| Formula | Symmetry | Method | Energy of mixing from InAl5Sb6 and InAl5As6 in the Pm structure [meV/atom] |
|---|---|---|---|
| InAl5SbAs5 | Pm | r2SCAN | 23.34 |